Simulation summary

With r2SCAN+rVV10, we obtain for the polar Pca2₁ phase of HfO<sub>2</sub> with 6.25 cat.% Sc and compensating vacancies on 1.56% of O sites (biaxially strained (+1%) (001) film, single Hf<sub>30</sub>Sc<sub>2</sub>O<sub>63</sub> SQS, coherent polarization reversal through the tetragonal structure) (remark: this method missed its lab check; the tetragonal structure is distorted; real films switch at far lower fields) an E<sub>c</sub>,int from the path's maximum slope, forward direction of 15.8 MV/cm and an intrinsic coercive field from the maximum slope of the switching path, backward of 14.8 MV/cm.
Calculations on wurtzite AlN co-doped with Mg (16.7% of cation sites) and Ti (16.7% of cation sites) ((0001) epitaxial film, biaxial strain of +3%, alloy modelled by one Al<sub>32</sub>Mg<sub>8</sub>Ti<sub>8</sub>N<sub>48</sub> SQS, spatially uniform P reversal passing through hexagonal BN-like layers) with r2SCAN+rVV10 (remark: this method missed its lab check; real films switch at far lower fields) yield an E<sub>c</sub>,int from the path's maximum slope, forward direction of 9.5 MV/cm and an intrinsic coercive field from the maximum slope of the switching path, backward of 9.1 MV/cm.